At the non-spin-polarized r2SCAN+rVV10//rev-vdW-DF2 level, the reaction HfCpCl2* → HfCpCl* + Cl* on HfN(100) (remark: the same calculation in rev-vdW-DF2 missed its lab check; these minima needn't be the lowest) shows a forward energy barrier measured from the nearest reactant-side minimum along the reaction path of 0.441 eV and an E_a,rev from the local minimum directly following the TS of 0.484 eV. According to non-spin-polarized r2SCAN+rVV10//rev-vdW-DF2, the reaction Ir(EtCp)* → Ir* + (EtCp)* on IrAl(110) (remark: the same calculation in rev-vdW-DF2 missed its lab check; these minima needn't be the lowest) has a forward energy barrier measured from the nearest reactant-side minimum along the reaction path of 0.941 eV and an E_a,rev from the local minimum directly following the TS of 0.082 eV.